Calculated properties

[HSE06 with spin-orbit coupling where it matters, at 300 K] Cd2ZnO3 [Imm2]: conduction-band DOS effective mass from HSE06 = 0.18 m₀
[DFT (r2SCAN)] InAl2P3 [Cc]: calculated density = 3.28 g/cm3, signed distance to the hull of all other phases (positive above) = 3 meV atom⁻¹, atomisation energy per atom = 3.91 eV/atom